Simulation summary

| Crystal | Symmetry | Case | Method | Remark | Result |
|---|---|---|---|---|---|
| hexagonal LaYGe4 | P6/mmm | 1 + 1 superlattice | DFT (PBE) | doubtful: it includes the strain energy of another functional's geometry | formation energy from the elements -0.58 eV atom⁻¹ |
| WSTe | - | isolated sheet, two layers, turned 180°, S over W | PET-OMat-S+D3(BJ) (machine-learned potential) | - | interlayer binding energy Eb of the two sheets 0.596 J/m2 |